hydroxylated wurtzite ZnO(0001) surface with 5.6 OH per nm² in bridge sites, surface Zn atom (bonded to 4 O; 1.3 Å below the adsorbate-free surface's top heavy atom; one of 2 alike) beside intact adsorbed EtOH, surface coverage 0.92 nm⁻² by r²SCAN ΔSCF on r²SCAN+rVV10 geometries (remark: the slab has an unscreened polarization field; at best metastable, as a reacted form is lower; a bond of the surface opens) => final-state contribution to the Zn 2p3/2 core-level shift relative to the substrate peak 0.18 eV